DFT results

Mn2Ir3Al3 (P4/mmm), (101) surface by r2SCAN => surface energy 2.31 J/m2
BaCoPd4 (P-6m2), (10-10) surface by PBEsol => surface energy 1.30 J/m2
Al3RhO6 (P2_1/c), (100) surface by r2SCAN+rVV10 => surface energy 1.16 J/m2
PbSn3Te4 (Pm-3m), (310) surface by r2SCAN+rVV10 => surface energy 0.37 J/m2